{"compound": "gas-phase ligand exchange MgCp2 + Al(CH3)3 → Mg(CH3)Cp + Al(CH3)2Cp", "method": "ωB97X-D3(BJ)", "Mg-C distance (new bond in the first product) [Å]": 2.07, "Mg-C Mayer bond order (new bond in the first product)": 0.96, "Hirshfeld charge on the Mg in the first product [e]": 0.53, "Al-C distance (new bond in the second product) [Å]": 2.26, "Al-C Mayer bond order (new bond in the second product)": 1.88, "Hirshfeld charge on the Al in the second product [e]": 0.50}